We ran GGA-PBEsol on the Si adatom on Ni/Si-terminated fluorite NiSi2(110) (ideal cut) (remark: the same calculation in r2SCAN missed its lab check on pure metals' adatoms; this ideal face wouldn't be stable in equilibrium) and found that its diffusion barrier E_m along [-110] is 0.66 eV, its diffusion barrier along [-110] measured from the lowest-energy metastable state on the pathway is 0.07 eV and its hopping barrier across [-110] is 0.78 eV.
We ran RPBE on diffusion of the Co self-interstitial along the coincidence interface of B20 CoSi(001) with Ru(0001) (matched at 5:15 surface cells, rotated by 11.6°, Ru strained by 2.5% and -1.4%) (remark: the same calculation in r2SCAN missed its lab check; an idealized interface; the defect's lowest form includes an antisite, and might come apart; not relaxed in its magnetic state; the interface was relaxed in a higher electronic state) and found that its diffusion barrier along [100] is 1.52 eV, its diffusion barrier along [010] is 1.52 eV, its lowest activation energy for migration along the boundary minus that in the bulk is 0.30 eV and its migration barrier in the easiest direction minus the bulk's, plus the segregation energy is -2.32 eV.
We ran optB86b-vdW on r²SCAN geometries on V_Al migration in CuAl2 (I4/mcm) (self-diffusion) (remark: not checked against measurements; activation energies built on it missed their lab check) and found that its E_m in the (110) plane is 0.51 eV and its upper bound on the migration barrier for three-dimensional diffusion is 0.91 eV.
We ran RPBE on vacancy-mediated O diffusion on the N sublattice in theta-TaN (P-6m2) (path: the lowest for long-range travel within one plane) (remark: not checked against measurements) and found that its diffusion barrier is 3.48 eV.